{"compound": "KS2O3", "space_group": "Cc", "method": "G0W0 from r2SCAN", "computed minimum direct gap minus fundamental gap from G0W0, excluding exciton binding [eV]": 0.03}
{"compound": "Li4GaF7", "space_group": "F-43m", "method": "G0W0 from r2SCAN", "computed minimum direct gap minus fundamental gap from G0W0, excluding exciton binding [eV]": 0.00}